First-principles data

SiH2(NHtBu)2 adsorbed on bare Ta(110), coverage 0.81 per nm², intact; vdW-DF2 (remark: at best metastable, as a reacted form is lower in r2SCAN+rVV10); minimum Si-Ta distance between adsorbate Si and surface Ta: 2.66 Å